{"compound": "diamond cubic Si", "system": "substitutional Zn dopant neighboring the Cu interstitial, charge 0, spin 1/2, about Cs symmetry, nucleus: Si with 3 Si at 2.34 to 2.36 Å, 1 Zn at 2.42 Å and 1 Cu at 2.64 Å, 3.93 Å from the atom with the most spin", "method": "r²SCAN on HSE06 geometries", "remark": "rough, as it's sensitive to the k-mesh; the isotropic part lacks core polarization", "Si-29 contact hyperfine constant [MHz]": 7.64, "anisotropic part b of the silicon-29 hyperfine interaction (where A∥ = a + 2b) [MHz]": -0.99}
{"compound": "4H-SiC", "space_group": "P6_3mc", "system": "N replacing C neighboring the O interstitial, 4H polytype, charge 0, spin 1/2, on the quasi-cubic site of C, about Cs symmetry, nucleus: Si with 1 N at 1.81 Å and 3 C at 1.87 Å, 2.73 Å from the atom with the most spin", "method": "DD-PBE0 on HSE06 geometries", "remark": "this charge is never the stable one; rough, as it's sensitive to the k-mesh; the isotropic part lacks core polarization", "Si-29 contact hyperfine constant [MHz]": -10.0, "anisotropic part b of the silicon-29 hyperfine interaction (where A∥ = a + 2b) [MHz]": -3.07}
{"compound": "α-quartz SiO2", "system": "F replacing O neighboring Ge replacing Si, charge 0, spin 1/2, about C1 symmetry, nucleus: Si with 4 O at 1.61 to 1.62 Å, 2.98 Å from the atom with the most spin", "method": "r²SCAN on HSE06 geometries", "remark": "the isotropic part lacks core polarization", "Si-29 contact hyperfine constant [MHz]": 4.73, "anisotropic part b of the silicon-29 hyperfine interaction (where A∥ = a + 2b) [MHz]": 0.44}
{"compound": "beta-Si3N4", "system": "C replacing Si, charge -1, spin 1/2, about C1 symmetry, nucleus: Si with 4 N at 1.72 to 1.75 Å, 2.72 Å from the atom with the most spin", "method": "HSE", "remark": "this charge is never the stable one; the isotropic part lacks core polarization", "Si-29 contact hyperfine constant [MHz]": -48.1, "anisotropic part b of the silicon-29 hyperfine interaction (where A∥ = a + 2b) [MHz]": -2.37}